First-principles data

1. Zr2ZnN (P6_3/mmc): r²SCAN closest Zr–N contact distance 2.26 Å, closest Zr–Zn contact distance 2.95 Å
2. Sc2Ni3Al5 (Cmc2_1): r²SCAN closest Ni–Al contact distance 2.37 Å, closest Sc–Ni contact distance 2.61 Å
3. EuTiN2 (Pmmn): r²SCAN closest Ti–N contact distance 1.87 Å, closest Eu–N contact distance 2.47 Å
4. Rb2MgBr4 (P2_1/m): r2SCAN+rVV10 closest Mg–Br contact distance 2.46 Å, closest Rb–Br contact distance 3.38 Å
5. Y2Cr2Ge2C (C2/m): r²SCAN closest Cr–C contact distance 1.91 Å, closest Cr–Ge contact distance 2.52 Å, closest Y–C contact distance 2.62 Å
6. V4Ga3 (I4/mmm): r²SCAN shortest V–V bond length 2.61 Å, closest V–Ga contact distance 2.65 Å
7. PdN2Se (Cmcm): r2SCAN+rVV10 shortest N–N bond length 1.09 Å, closest Pd–Se contact distance 2.49 Å
8. CsMnBr2Cl (P4/mmm): r2SCAN+U+rVV10 closest Mn–Cl contact distance 2.54 Å, closest Mn–Br contact distance 2.70 Å, closest Cs–Br contact distance 3.70 Å
9. MoMn3Ni12 (P4/mmm): r²SCAN closest Mn–Ni contact distance 2.49 Å, shortest Ni–Ni bond length 2.51 Å, closest Mo–Ni contact distance 2.52 Å
10. K2SnS2 (P2_1/c): r2SCAN+rVV10 closest Sn–S contact distance 2.55 Å, closest K–S contact distance 3.13 Å
11. Na2Cd(SeO4)2·2H2O (P21/c): r²SCAN closest H–O contact distance 0.98 Å, closest Se–O contact distance 1.63 Å, closest Cd–O contact distance 2.26 Å, closest Na–O contact distance 2.36 Å
12. Li4BiRhO6 (C2): r²SCAN closest Li–O contact distance 2.02 Å, closest Rh–O contact distance 2.03 Å, closest Bi–O contact distance 2.13 Å
13. WRh2Pt (Amm2): r²SCAN closest W–Rh contact distance 2.69 Å, shortest Pt–Pt bond length 2.72 Å
14. 9R Li (R-3m): r²SCAN shortest Li–Li bond length 3.09 Å
15. C16H12F3NO3 (P-1): r2SCAN+rVV10 closest H–N contact distance 1.07 Å, closest C–H contact distance 1.08 Å, closest C–O contact distance 1.22 Å, closest C–F contact distance 1.34 Å, shortest C–C bond length 1.35 Å
16. Ti6Pd5Pt (Cmmm): r²SCAN closest Ti–Pd contact distance 2.77 Å, closest Ti–Pt contact distance 2.77 Å
17. AlGeSe (R-3m): r2SCAN+rVV10 shortest Ge–Ge bond length 2.40 Å, closest Al–Ge contact distance 2.44 Å, closest Al–Se contact distance 2.47 Å
18. CdFe2Br8 (C2/m): r2SCAN+U+rVV10 closest Fe–Br contact distance 2.30 Å, closest Cd–Br contact distance 2.77 Å
19. LaPt2In (Amm2): r²SCAN shortest Pt–Pt bond length 2.78 Å, closest La–Pt contact distance 2.80 Å, closest Pt–In contact distance 2.82 Å
20. Ba3In2(HPO3)6 (R-3): r²SCAN closest H–P contact distance 1.40 Å, closest P–O contact distance 1.51 Å, closest In–O contact distance 2.09 Å, closest Ba–O contact distance 2.75 Å
21. Cs4Sr3Br10 (I4/mmm): r2SCAN+rVV10 closest Sr–Br contact distance 2.95 Å, closest Cs–Br contact distance 3.51 Å
22. La4AuPTe2 (P2/m): r2SCAN+rVV10 closest La–P contact distance 3.00 Å, closest La–Au contact distance 3.06 Å, closest La–Te contact distance 3.21 Å
23. Y3RhPd2InSn2 (Amm2): r²SCAN closest Rh–Sn contact distance 2.72 Å, closest Rh–In contact distance 2.80 Å, closest Pd–Sn contact distance 2.87 Å, closest Y–Pd contact distance 3.01 Å
24. Zn2NiIrO6 (P2_1/c): r2SCAN+U closest Ir–O contact distance 1.91 Å, closest Ni–O contact distance 1.99 Å, closest Zn–O contact distance 1.99 Å